Calculated properties

Z phase (NbCrN), +2% strain along [001], no Poisson relaxation / r2SCAN / average nearest-neighbor distance ⟨d_NN⟩: 2.095 Å / distance from chromium to the closest atom in its first coordination shell: 2.067 Å / longest center-to-vertex distance in the Cr coordination polyhedron: 2.067 Å